Q: What does r2SCAN give for the tetragonal PdKCsH$_{4}$ (100) surface in I-4m2 (9.1 Å thick film)?
A: The ionization potential is 4.5 eV.

Q: What does r2SCAN give for a neutral Al vacancy (next to 11 Al and 1 In) in InAl8 in I4/mmm (27-atom cell, Al-rich) (remark: doubtful)?
A: The formation energy E$_{f}$ is 0.4 eV.

Q: What does r2SCAN+rVV10 give for the neutral V$_{O}$ defect (site 1 of 5) in rhombohedral Zn$_{2}$Sc$_{2}$O$_{5}$ in R3m (simulation box of 36 atoms)?
A: The calculated max. energy gap near E$_{F}$ is 1.248 eV and the calculated energy gap between occupied and unoccupied states is 0.905 eV.

Task: estimate the PBEsol result for orthorhombic Al$_{3}$Pt$_{3}$ZrHf$_{2}$ in Amm2.
Answer: calculated E$_{gap}$ 0.0 eV

Task: estimate the r2SCAN result for the Zn$_{Cd}$ defect in a sheet of CdBr$_{2}$ (on 1 of 12 sublattice sites).
Answer: conduction band minimum below the vacuum level 3.6 eV

Q: What does LDA give for the tetragonal Pd$_{2}$Ti (001) surface in I4/mmm (4.3 Å thick film) (remark: doubtful: it includes the strain energy of another functional's geometry)?
A: The surface energy γ is 2.3 J/m².

Task: estimate the PBEsol result for rhombohedral ordered K$_{0.5}$Na$_{0.5}$TcCl$_{6}$ in R-3m.
Answer: volume 24 A^3/atom

Task: estimate the LDA result for the neutral La$_{i}$ defect in tetragonal CuAgLaGe$_{2}$ in I-4m2 (25-atom cell, μ$_{i}$ = μ$_{i}$(pure element)) (remark: doubtful: it includes the strain energy of another functional's geometry).
Answer: formation energy E$_{f}$ 3.0 eV